DFT results

r2SCAN+rVV10 run on SiO2 (amorphous, surface OH: 4.1 nm⁻²), band of the torsion of OH bonded to Si (mixed with the motion of the slab's own bonds; the lower in wavenumber of 2 such; one mode per cell) at the reacting site after the step O-H* + SiMe3(NC4H8) → O-SiMe2(NC4H8)* + CH4, cell area 1.5 nm² (remark: one small patch, and a learned potential made the glass; the product may have lower forms; less sure, as it couples to atoms that were held) finished: proportion of the band due to the named motion = 49 %